Calculated properties

[GGA-PBEsol] delafossite AgAlO2 in R-3m: calculated smallest direct gap = 2.786 eV
[optPBE-vdW] Cd3Hg4S3Se4 in R3m (remark: doubtful): density of states within about 0.4 eV of the Fermi energy = 0.369 states/eV per atom
[DD-r2SCANH] CdNi2Br6 in P-31m: maximum spin magnetic moment on a single atom = 1.637 μB
[HSE06+D3] rhombohedral As2O3 in R3m, no. 160, ε_[1-100] = -2%, uniaxial: a-axis lattice constant = 5.231 Å, D_calc = 3.581 g/cm³, mean nearest-neighbour distance = 1.788 Å, d_min(As–first shell) = 1.785 Å, longest As bond length in the first coordination shell = 1.794 Å, mean transverse normal strain = 0.683 % [experiment: unstrained As2O3 (arsenolite, Fd-3m): density = 3.86 g/cm³ (298 K)]
[HSEsol] rhombohedral Pt6In in R-3, no. 148: density of states within about 0.2 eV of the Fermi energy = 0.582 states/eV per atom
[SevenNet-0+D3(BJ) (machine-learned potential)] monoclinic PNO2F6 in C2/m, no. 12, pressurized to 2 GPa: mean atomic volume = 11.1 Å³/atom
[DFT-LDA] Sc2FeAl4Sn2 in I4/mmm: calculated energy gap = 0.00 eV
[GGA-PBEsol] KGa6 in Pm-3m: ΔH_f = 0.08 eV/atom
[r²SCAN] Pb2Zn2SeTe3 in P-4m2, at 1.5 GPa: a-axis lattice constant = 4.314 Å, length of lattice vector c = 14.32 Å, D_calc = 6.275 g/cm³, mean nearest-neighbour distance = 2.746 Å, d_min(Te–first shell) = 2.625 Å, longest Te bond length in the first coordination shell = 3.070 Å
[HSE06@PBE] orthorhombic LiHTe in Pmc21, no. 26, +2.25% (100) biaxial strain: calculated smallest direct gap = 2.755 eV
[MACE-MPA-0 (machine-learned potential)] tetragonal TiCu2Zn in P4/mmm, no. 123: mean atomic volume = 13.8 Å³/atom
[PBEsol+DMFT] MgTi2C in R3m: largest long-lived d-shell local moment in the paramagnetic state = 0.105 μB, max. instantaneous d moment = 1.593 μB, quasiparticle mass enhancement = 1.118